Computed values

r²SCAN run on rhombohedral Hg₃Li₈ [R3̄m, #166] finished: states at the Fermi level = 0.36 per eV per atom
r²SCAN run on hexagonal Bi₂VZr₆ [P6̄2m, #189] finished: states at the Fermi level = 0.70 per eV per atom
r²SCAN run on rhombohedral Ti₄PdS₈ [R3̄m, #166] finished: states at the Fermi level = 0.39 per eV per atom
r²SCAN run on Sc4Rh2Cu3 [C2/m] finished: states at the Fermi level = 0.54 per eV per atom
r²SCAN run on Ti4WIr5 [P4/mmm] finished: states at the Fermi level = 0.80 per eV per atom
r²SCAN run on monoclinic CrCu₂Na₂Te₄ [C2/m, #12] finished: states at the Fermi level = 0.28 per eV per atom
r²SCAN run on cubic BiRhY [F4̄3m, #216] finished: states at the Fermi level = 0.95 per eV per atom
r²SCAN run on hexagonal In₃CoLa₈ [P6₃mc, #186] finished: states at the Fermi level = 0.34 per eV per atom
r²SCAN run on cubic ZnPdIrZr [F4̄3m, #216] finished: states at the Fermi level = 0.53 per eV per atom
r²SCAN run on ZnSc6Se5 [C2/m] finished: states at the Fermi level = 0.37 per eV per atom
r²SCAN run on hexagonal InZn₃Zr₅ [P6₃/mcm, #193] finished: states at the Fermi level = 0.76 per eV per atom
r²SCAN run on tetragonal Zn₃AgPd₄La₂ [P4̄m2, #115] finished: states at the Fermi level = 0.45 per eV per atom
r²SCAN run on Pd5Pt2Zn4 [C2/m] finished: states at the Fermi level = 0.35 per eV per atom
r2SCAN+rVV10 run on monoclinic Mo₆CuTe₆ [C2/m, #12] finished: states at the Fermi level = 0.32 per eV per atom
r²SCAN run on ZrGa2 [Imma] finished: states at the Fermi level = 0.15 per eV per atom
r²SCAN run on monoclinic Pt₈DyP₂ [C2/m, #12] finished: states at the Fermi level = 0.40 per eV per atom